Calculated properties

formula  space group  method  calculated onset energy in excess of the band gap Eg [eV]  direct absorption onset at α = 10 μm⁻¹ [eV]  direct absorption coefficient at 589 nm [per μm]  theoretical maximum power conversion efficiency of a 0.5 μm thick solar cell from direct absorption [%]
SrMgAsBr  R-3m  r2SCAN+rVV10 shifted to the HSE06 gap  0.57  3.63  0.00  3.1
Mo2Sr5P7  P-1, no. 2  r2SCAN+rVV10 shifted to the HSE06 gap  0.08  1.44  36  28.9
MoY2O5  Pnma, no. 62  r2SCAN+U shifted to the HSE06 gap  0.88  4.88  0.00  2.5
MgScInI6  P312  r2SCAN+rVV10 shifted to the HSE06 gap  0.24  2.73  0.00  10.4